- a single W adatom on Al(111) under 1.5% of biaxial tension: RPBE (remark: not checked against measurements) adatom migration barrier for hopping in the most favourable direction 0.500 eV, activation energy for adatom exchange with a surface atom 0.107 eV
- one adsorbed Na atom on an Rh(111) substrate: r2SCAN+rVV10 (remark: this method missed its lab check on barriers; the slab's magnetism may be an artefact) adatom migration barrier for hopping in the most favourable direction 0.013 eV
- a single Co adatom on two layers of pseudomorphic Ag on Pt(111): GGA-PBEsol (remark: not checked against measurements; the added element's arrangement is assumed) adatom migration barrier for hopping in the most favourable direction 0.056 eV
- single Al adatom on Si(100)-(2×1), with one OH and one H on each dimer, and every OH on the same side of the row: HSE06//r2SCAN+rVV10 (remark: the same calculation in r2SCAN+rVV10 missed its lab check on barriers; the adatom is only metastable, as it can react with the surface; may depend on the cell and k-mesh) adatom migration barrier for hopping in the most favourable direction 0.576 eV, activation energy for adatom hopping in the second easiest direction 0.670 eV
- a single Zn adatom on Ta(100): GGA-PBEsol (remark: the same calculation in r2SCAN+rVV10 missed its lab check on barriers) adatom migration barrier for hopping in the most favourable direction 0.666 eV
- one Pt atom adsorbed on the Cu(100) slab with an applied equibiaxial tensile strain of 3%: r2SCAN+rVV10 in VASP (remark: not checked against measurements) adatom migration barrier for hopping in the most favourable direction 1.112 eV
- single Al adatom on uncoated InAs(110): r2SCAN+rVV10 (remark: this method missed its lab check on barriers; a lower site may have been missed; the adatom is metastable, as it's lower once it enters or rearranges the surface) adatom migration barrier for hopping in the most favourable direction 0.355 eV, activation energy for adatom hopping in the second easiest direction 0.681 eV